LDA run on CoCuSnBi (space group P3m1, #156), neutral Va_Cu defect, 36 atoms per supercell, pure elements as reference (remark: doubtful: it includes the strain energy of another functional's geometry) finished: defect formation energy = 0.49 eV
r2SCAN run on Co4NiCu (space group P-6), neutral Cu vacancy, 36-atom cell, from the pure elements finished: defect formation energy = 1.35 eV
PBEsol run on Cs2OsCl6 (cesium hexachloroosmate(IV)) (space group Fm-3m, #225) finished: density of states within about 0.2 eV of the Fermi energy = 0.711 states/eV per atom, near-EF spin polarization = -99.98 %, Voigt–Reuss–Hill shear modulus = 6.26 GPa, VRH Young's modulus = 16.00 GPa, C11 = 18.30 GPa, C12 = 8.80 GPa
LDA run on Co2AgAl3 (space group P4/mmm), (110) surface, 8.0 Å film finished: calculated E_gap = 0.00 eV
r²SCAN+rVV10 run on Tl2Cu2HfSe4 (space group C2/m), neutral Cu vacancy, 27-atom cell, from the pure elements (remark: doubtful: it includes the strain energy of another functional's geometry) finished: defect formation energy = 0.54 eV
M08-SO run on NaHSe (sodium hydroselenide) (space group Ama2, #40), P_Se defect, 1 of 16 replaced finished: calculated largest spacing between adjacent energy levels near the Fermi level = 4.113 eV, calculated occupied-unoccupied gap = 4.113 eV, total spin moment per cell = 1 Bohr magnetons, max. atomic spin moment ms = 0.350 Bohr magnetons
PBEsol run on BaScAuS3 (space group Cmcm), (110) surface, 7.6 Å film finished: nearest-neighbor distance averaged over all atoms = 2.510 Å, film thickness measured between the outermost atomic centers = 7.011 Å, separation of the closest pair of atoms = 2.298 Å
SevenNet-0 (machine-learned potential) run on LaYSn2Sb2O12 (space group P31m, #157) finished: enthalpy of formation = -2.15 eV atom⁻¹
HSE06 run on Ga6PSb2As3 (space group P1) finished: cell volume per atom = 24.3 Å3/atom
HSE06 run on RuRhCoAl3(11-20) (space group P3m1, #156), 4.1 Å slab finished: net magnetization = 0.35 Bohr magnetons per atom
r²SCAN+SOC run on Ti4C2GeSn (space group P-6m2, #187), Mg_Sn defect, 1 of 4 replaced finished: density of states within about 0.4 eV of the Fermi energy = 0.393 states/eV per atom
r2SCAN run on MnPt8 (space group I4/mmm, #139), Co_Pt defect (next to 1 Mn and 11 Pt), 1 of 24 replaced (remark: doubtful) finished: total spin moment per cell = 18.03 Bohr magnetons
PBEsol run on NbW2Ge2Si4 (space group Fmm2, #42), Mn_Nb defect, 1 of 4 replaced finished: substitution energy E_sub = 1.04 eV
PET-OMAD-S (machine-learned potential) run on Al3GaP2Sb2 (space group Pm) finished: cell volume per atom = 24.3 Å3/atom
HSE06 run on Ba4Sr3Ca2 (space group C2/m, #12) (remark: doubtful: it includes the strain energy of another functional's geometry) finished: enthalpy of formation = 0.03 eV atom⁻¹
HSE06 run on La5Ga2 (space group C2/c, #15), Cd_Ga defect, 1 of 8 replaced finished: substitution energy E_sub = 0.70 eV